Compound, Space group, System, Method, Remark, Mean bond-length relaxation (d_relaxed − d_ideal)/d_ideal from the ideal cut [%], Maximum transverse internuclear separation d_max in the wire [Å]
orthorhombic AlCu3, Pmmn, "free-standing [010] nanowire (d = 0.77 nm), stoichiometry Al5Cu15, 20 atoms per cell along the wire, b longer than a", r²SCAN, -, -1.5, 7.0
trigonal Al3Pt2, P-3m1, "free-standing [2-1-10] nanowire (d = 0.58 nm), modeled as a periodic Al4Pt3 cell of 7 atoms", r²SCAN, "magnetic here, unlike the bulk, perhaps spuriously", -2.5, 4.5
tetragonal Pt2Si, I4/mmm, "free-standing [001] nanowire (d = 0.45 nm), modeled as a periodic Pt4Si2 cell of 6 atoms", r²SCAN, partly reconstructed from the ideal cut, -2.5, 3.4
cubic ScAl2, Fd-3m, "free-standing [110] nanowire (d = 0.46 nm), modeled as a periodic Al3Sc2 cell of 5 atoms", r²SCAN, "magnetic here, unlike the bulk, perhaps spuriously", -5.1, 2.7